DFT results

Li4UZrN4 (P2/m)
functional: r²SCAN
magnetic moment: 0.0 μB per atom